DFT results

When near-interfacial V_O defect with one N atom added, a-HfO2 on a-SiO2 (5.5 Å into the amorphous HfO2 from interface 1) is calculated with HISS (remark: one site in one model; not checked against measurements), the binding energy (positive if bound) relative to a free N atom (charge +1 before and after) is 3.30 eV, the binding energy (positive if bound) relative to a free N atom (charge 0 before and after) is 5.93 eV and the binding energy (positive if bound) relative to a free N atom (Fermi level at the CBM of amorphous HfO2) is 9.20 eV.